KAgPuTe₃ [Cmcm]
functional: r2SCAN+rVV10
calculated direct band gap: 0.21 eV
calculated E_g^SOC: 0.06 eV

K₂AuPO₄ [P2₁/m]
functional: r2SCAN shifted to the HSE06 gap
threshold energy for direct absorption of 1 per micrometer: 3.93 eV
calculated onset–gap separation (E_onset − E_gap): 0.72 eV
threshold energy for direct absorption of 10 per micrometer: 3.98 eV
optical absorption coefficient for vertical transitions at a wavelength of 589 nm: 0.00 per μm
ideal solar cell efficiency η (thickness L = 0.5 μm, direct absorption): 0.1 %

Sc₂Mg₃Hf₂ [Cmmm]
functional: r2SCAN
number of electrons in occupied 3d states per Sc atom: 1.9
normalized first moment of the occupied Sc 3d projected density of states about E_F: -1.07 eV
number of electrons in occupied 5d states per Hf atom: 3.3
normalized first moment of the occupied Hf 5d projected density of states about E_F: -1.32 eV

Ca₃Ni₂Cu₂Sb₄ [P-3m1]
functional: r2SCAN
ΔH_f: -0.61 eV per atom

Cs₄U₃NpS₁₂ [Im-3m]
functional: r2SCAN+rVV10
calculated E_g^SOC: 0.43 eV

Sc₄MgHf [P4/mmm]
functional: r2SCAN
DOS at E_F: 0.68 per eV per atom

anilite (Cu₇S₄)
functional: r2SCAN
bulk elastic modulus: 90 GPa

HoP₃O₉ [Cc]
functional: r2SCAN
ΔH_f: -2.73 eV per atom